Calculated properties

Calculations on VIr2TeSe5 (Cm) with N12 (remark: doubtful: it includes the strain energy of another functional's geometry) yield an energy of mixing from VIr2Te6 and VIr2Se6 in the C2/m structure of 28.89 meV/atom. With N12, we obtain for monoclinic Ir2VTe3Se3 (Cm, #8) (remark: doubtful: it includes the strain energy of another functional's geometry) an energy of mixing from VIr2Te6 and VIr2Se6 in the C2/m structure of 20.95 meV/atom.